CrFe3S4 (P-43m, cubic) by r2SCAN+SOC (remark: doubtful) -> calculated E_gap 0.00 eV
La2ScSn2 (Immm, orthorhombic) by AM05 (remark: doubtful: it includes the strain energy of another functional's geometry) -> E_f -0.70 eV atom⁻¹